At the r²SCAN level, TaLiO3 [#161] (LiNbO3-type structure, in hydrostatic tension) shows a hydrostatic tensile stress (at 0.8% mean linear strain) of 2.95 GPa, a hydrostatic tensile stress (at 2% mean linear strain) of 6.41 GPa, a hydrostatic tensile stress (at 4% mean linear strain) of 9.98 GPa, a hydrostatic tensile stress (at 4.5% mean linear strain) of 10.4 GPa, a hydrostatic tensile stress (at 5% mean linear strain) of 10.5 GPa and a hydrostatic tensile stress (at 5.4% mean linear strain) of 10.6 GPa.

According to r²SCAN, Si [Fd-3m] (in hydrostatic tension) has a hydrostatic tensile stress (at 0.8% mean linear strain) of 2.22 GPa, a hydrostatic tensile stress (at 2% mean linear strain) of 5.10 GPa, a hydrostatic tensile stress (at 4% mean linear strain) of 8.89 GPa, a hydrostatic tensile stress (at 6% mean linear strain) of 11.6 GPa, a hydrostatic tensile stress (at 8% mean linear strain) of 13.5 GPa and a hydrostatic tensile stress (at 10% mean linear strain) of 14.7 GPa.

According to r²SCAN, SiC [#186] (4H polytype, under negative hydrostatic pressure) has a hydrostatic tensile stress (at 12% mean linear strain) of 38.7 GPa, a hydrostatic tensile stress (at 14% mean linear strain) of 39.8 GPa, a hydrostatic tensile stress (at 16% mean linear strain) of 40.1 GPa and a hydrostatic tensile stress (at 18% mean linear strain) of 39.7 GPa.